According to r²SCAN+rVV10, orthorhombic CaLa4As5 in Immm has a real part ε_1 of the complex permittivity for 633 nm light of 5.0 and an imaginary part of the dielectric function at 633 nm of 6.0.
According to r2SCAN meta-GGA, hexagonal SrRh6Sb4 in P-6m2 has a real part ε_1 of the complex permittivity for 633 nm light of 5.9 and an imaginary part of the dielectric function at 633 nm of 21.
According to r2SCAN meta-GGA, tetragonal YRh2Ge in I4/mmm has a real part ε_1 of the complex permittivity for 633 nm light of 7.8 and an imaginary part of the dielectric function at 633 nm of 21.
According to r2SCAN meta-GGA, La2NbIr3Ge4 in P-4m2 has a real part ε_1 of the complex permittivity for 633 nm light of 0.80 and an imaginary part of the dielectric function at 633 nm of 16.
At the r2SCAN meta-GGA level, monoclinic CaY2Ni4Ga2 in C2/m shows a real part ε_1 of the complex permittivity for 633 nm light of -3.2 and an imaginary part of the dielectric function at 633 nm of 15.
According to r2SCAN meta-GGA, rhombohedral Fe3In2S2 in R-3m has a real part ε_1 of the complex permittivity for 633 nm light of 1.6 and an imaginary part of the dielectric function at 633 nm of 12.
At the r2SCAN meta-GGA level, W2Ru3Ir3 in Pm shows a real part ε_1 of the complex permittivity for 633 nm light of 18 and an imaginary part of the dielectric function at 633 nm of 36.
At the r2SCAN meta-GGA level, tetragonal Zr12TiIn3 in P4/mmm shows a real part ε_1 of the complex permittivity for 633 nm light of -4.6 and an imaginary part of the dielectric function at 633 nm of 22.
At the r2SCAN meta-GGA level, orthorhombic CuAl in P212121 shows a real part ε_1 of the complex permittivity for 633 nm light of -22 and an imaginary part of the dielectric function at 633 nm of 44.
At the r2SCAN meta-GGA level, Ti5Rh6Au in Immm shows a real part ε_1 of the complex permittivity for 633 nm light of 9.2 and an imaginary part of the dielectric function at 633 nm of 24.
At the r²SCAN+rVV10 level, PbSe3 in Pnma shows a real part ε_1 of the complex permittivity for 633 nm light of 12 and an imaginary part of the dielectric function at 633 nm of 10.
According to r2SCAN meta-GGA, orthorhombic Cu8Au4Ge in Pmm2 has a real part ε_1 of the complex permittivity for 633 nm light of -14 and an imaginary part of the dielectric function at 633 nm of 11.
At the r2SCAN meta-GGA level, tetragonal TiCuZn6 in P4/mmm shows a real part ε_1 of the complex permittivity for 633 nm light of -3.0 and an imaginary part of the dielectric function at 633 nm of 27.
At the r2SCAN meta-GGA level, cubic NiAl12 in Im-3 shows a real part ε_1 of the complex permittivity for 633 nm light of -42 and an imaginary part of the dielectric function at 633 nm of 33.
According to r²SCAN+rVV10, monoclinic Y4PI5 in C2/m has a real part ε_1 of the complex permittivity for 633 nm light of 3.4 and an imaginary part of the dielectric function at 633 nm of 8.5.
At the r2SCAN meta-GGA level, TiCrIrAl in F-43m shows a real part ε_1 of the complex permittivity for 633 nm light of 11 and an imaginary part of the dielectric function at 633 nm of 29.
According to r2SCAN meta-GGA, tetragonal NbGaSb in P4/nmm has a real part ε_1 of the complex permittivity for 633 nm light of 9.4 and an imaginary part of the dielectric function at 633 nm of 12.
According to r2SCAN meta-GGA, V2FeAl in I4/mmm has a real part ε_1 of the complex permittivity for 633 nm light of 3.4 and an imaginary part of the dielectric function at 633 nm of 22.
According to r2SCAN meta-GGA, CaPd5Ga7 in Imm2 has a real part ε_1 of the complex permittivity for 633 nm light of -8.7 and an imaginary part of the dielectric function at 633 nm of 18.
At the r2SCAN meta-GGA level, monoclinic NiPdB in P21/m shows a real part ε_1 of the complex permittivity for 633 nm light of -1.5 and an imaginary part of the dielectric function at 633 nm of 20.
According to r2SCAN meta-GGA, orthorhombic Y3Ni4P4 in Immm has a real part ε_1 of the complex permittivity for 633 nm light of 2.5 and an imaginary part of the dielectric function at 633 nm of 14.
According to r2SCAN meta-GGA, tetragonal Sc2ZrRh5Ge2 in P4/mbm has a real part ε_1 of the complex permittivity for 633 nm light of 4.1 and an imaginary part of the dielectric function at 633 nm of 17.
At the r2SCAN meta-GGA level, B2 HfCo shows a real part ε_1 of the complex permittivity for 633 nm light of 9.7 and an imaginary part of the dielectric function at 633 nm of 13.
According to r²SCAN+rVV10, orthorhombic SrLa4P5 in Immm has a real part ε_1 of the complex permittivity for 633 nm light of 4.8 and an imaginary part of the dielectric function at 633 nm of 5.9.